{"formula": "Al at the Mo(110)/α-quartz SiO2(0001) coincidence interface with O-terminated SiO2", "case": "site of lowest segregation energy, one solute atom per 1.19 nm², near-coincidence match of 17:6 surface cells, in-plane rotation 4.7°, misfit accommodated by straining SiO2 -0.9% and -4.3%", "xc": "DFT-r2SCAN", "remark": "an idealized interface, with no sites tried inside the SiO2; the partner has distorted", "shortest Al-O distance from the solute [Å]": 1.84, "Bader charge of the Al solute [e]": 1.50, "Voronoi volume of the Al solute [Å³]": 14.6}